AlB2 in P6/mmm, No. 191, -0.5% strain applied along the [0001] axis by OFR2 → density of states within about 0.2 eV of the Fermi level 0.122 states/eV per atom, energy relative to the unstrained cell 0.324 meV/atom, uniaxial stress, positive in tension -2.262 GPa
SrZnSi in P63/mmc, No. 194 by MS-PBEl → density of states within about 0.2 eV of the Fermi level 0.198 states/eV per atom
Mn2FeAl in P4/mmm, No. 123, same cell size and shape as Mn2FeGa by r²SCAN (remark: doubtful: it relaxed to a cell whose proportions differ from the given one's by over 8%) → density of states within about 0.2 eV of the Fermi level 0.483 states/eV per atom, mean Fermi velocity 3.092 10⁵ m/s, spin polarisation near the Fermi level -59.88 %, largest spin moment on one atom 3.432 μB
SrMgTaPt2 in I-4m2, No. 119 by r²SCAN+SOC → density of states within about 0.2 eV of the Fermi level 0.893 states/eV per atom
Lu3InS in Pm-3m, No. 221, same cell size and shape as Sc3InS by HSE → density of states within about 0.2 eV of the Fermi level 0.312 states/eV per atom
ordered Sn1.5Ge1.5Pb2 in R3m, No. 160 by HSE → density of states within about 0.2 eV of the Fermi level 0.129 states/eV per atom
BaAg5 in P6/mmm by r²SCAN → density of states within about 0.2 eV of the Fermi level 0.511 states/eV per atom, Drude plasma energy (mean over directions) 5.186 eV, Drude plasma energy (in the basal plane) 3.889 eV, Drude plasma energy (along c) 7.103 eV, resistivity times mean free path, ρλ (mean over directions) 14.79 10⁻¹⁶ Ω m², resistivity times mean free path, ρλ (in the basal plane) 22.84 10⁻¹⁶ Ω m²
Sr2AuAl in R3m, No. 160 by WC → density of states within about 0.2 eV of the Fermi level 0.874 states/eV per atom, mean Fermi velocity 3.536 10⁵ m/s
Hf2ZrN in Cmmm, No. 65, +1.2% strain applied along the [010] axis by r²SCAN → density of states within about 0.2 eV of the Fermi level 0.428 states/eV per atom, mean Fermi velocity 4.176 10⁵ m/s, energy relative to the unstrained cell 1.761 meV/atom, uniaxial stress, positive in tension 2.621 GPa
Sc2RuIr in Fm-3m, on the lattice of Sc2RuCo by GGA-PBEsol → density of states within about 0.2 eV of the Fermi level 0.410 states/eV per atom, mean Fermi velocity 7.902 10⁵ m/s
Nb3MoRu2 in P4/mmm, No. 123 by WC (remark: doubtful) → density of states within about 0.2 eV of the Fermi level 0.799 states/eV per atom
Ba2Cu2In in Immm by rev-vdW-DF2 → density of states within about 0.2 eV of the Fermi level 0.681 states/eV per atom
Ga2AlP2As in P-3m1, No. 164, at 3 gigapascals by r²SCAN → density of states within about 0.2 eV of the Fermi level 0.380 states/eV per atom
TiPt5P in P4/mmm, No. 123, same cell size and shape as ScPt5P by r²SCAN+rVV10 → density of states within about 0.2 eV of the Fermi level 0.566 states/eV per atom
Nb5VIn2 in I4/mmm, No. 139 by r²SCAN → density of states within about 0.2 eV of the Fermi level 0.557 states/eV per atom
Cu3Rh2Pt in P3m1, No. 156, same cell size and shape as Ru3Rh2Pt by LDA+SOC → density of states within about 0.2 eV of the Fermi level 1.229 states/eV per atom, largest spin moment on one atom 0.029 μB
RuPt in P4/mmm, +6.75% shear strain between [100] and [001] by GGA-PBEsol → density of states within about 0.2 eV of the Fermi level 1.392 states/eV per atom, mean Fermi velocity 4.768 10⁵ m/s, energy relative to the unstrained cell 44.00 meV/atom, shear stress 14.61 GPa
YHfB4 in P6/mmm by GGA-PBEsol → density of states within about 0.2 eV of the Fermi level 0.222 states/eV per atom, shear modulus (Hill average) 207.9 GPa, Young's modulus (Hill average) 470.4 GPa, elastic constant C11 505.8 GPa, elastic constant C12 47.89 GPa, elastic constant C13 101.3 GPa
EuRhSi in P4/nmm, No. 129 by PBEsol+U → density of states within about 0.2 eV of the Fermi level 0.436 states/eV per atom, spin polarisation near the Fermi level -5.64 %, largest spin moment on one atom 6.782 μB
Pd2Cu3In in P-62m, No. 189, same cell size and shape as Au2Cu3In by rSCAN → density of states within about 0.2 eV of the Fermi level 0.340 states/eV per atom
TiWPtCu in Pmmm, No. 47 by HISS → density of states within about 0.2 eV of the Fermi level 0.489 states/eV per atom, mean Fermi velocity 5.277 10⁵ m/s
Ba2CuZnGe2 in P-6m2, No. 187, same cell size and shape as Ba2CuZnSn2 by TM → density of states within about 0.2 eV of the Fermi level 0.648 states/eV per atom
PdAg3Zn4 in P4/mmm, No. 123 by r²SCAN+D3(BJ)-ATM+SOC → density of states within about 0.2 eV of the Fermi level 0.245 states/eV per atom
WNbCN in Pmma, No. 51, same cell size and shape as TaNbCN by GGA-PBEsol → density of states within about 0.2 eV of the Fermi level 0.293 states/eV per atom